Computed values

InGaAl2AsP2Sb [Pm], 1 + 1 superlattice; PET-MAD-S 1.6 (machine-learned potential); transverse speed of sound in a polycrystal 2.822 km/s; elastic Debye temperature 322.3 K
rhombohedral ordered AlAs₀.₅P₀.₅ [#160], (1,1) superlattice; DFT-LDA; transverse speed of sound in a polycrystal 3.755 km/s; elastic Debye temperature 448.0 K